DFT results

At the r²SCAN+U level, rubidium iron molybdate in P-3m1 shows a density of 3.63 g/cm³.
According to r2SCAN meta-GGA, Ti3IrPtIn3 in P-6 has a nearest neighbours (Ti–Ir) of 2.65 Å, a nearest neighbours (Ti–Pt) of 2.74 Å and a nearest neighbours (Pt–In) of 2.87 Å.